Computed values

DFT-PBEsol gives the (100) surface of Sc2Mn2CSi2 (I4/mmm) (3.8 Å film) (remark: doubtful) a spin polarisation near the Fermi level of -57.48 %. SCAN+rVV10 gives the (110) tetragonal TiAu3Zn2 surface (P4/mmm) (10.8-Å-thick slab) (remark: doubtful) a spin polarisation near the Fermi level of 22.89 %. hybrid DFT (HSE06) predicts that Co at the Pd position (next to 2 Au and 10 Pd) in cubic Pd7Au (Fm-3m) (14.3% Co doping) (remark: doubtful) has a spin polarisation near the Fermi level of -51.30 % and a net spin moment of the cell of 4.254 μB. DFT (r2SCAN) gives a neutral vacancy on the O sublattice (next to 1 V) in tetragonal VRuMo2O10 (P4) (simulation box of 28 atoms) (remark: doubtful) a spin polarisation near the Fermi level of 45.48 % and a net spin moment of the cell of 3.962 μB. DFT-PBEsol predicts that Hf at the U position (18-fold site) in hexagonal U2Ni12P7 (P-6) (substituted fraction x = 1/4) has a spin polarisation near the Fermi level of 23.67 %. DFT-PBEsol predicts that orthorhombic RuPd5Pt3 (Imm2) has a spin polarisation near the Fermi level of 0.22 %. DFT-PBEsol predicts that the (001) rock-salt americium phosphide surface (14.0-Å-thick slab) has a spin polarisation near the Fermi level of 99.34 % and a largest spin moment on one atom of 5.837 μB. DFT (r2SCAN) gives the (100) tetragonal Co3Cu4 surface (I4mm) (3.7-Å-thick slab) (remark: doubtful) a spin polarisation near the Fermi level of -42.27 %.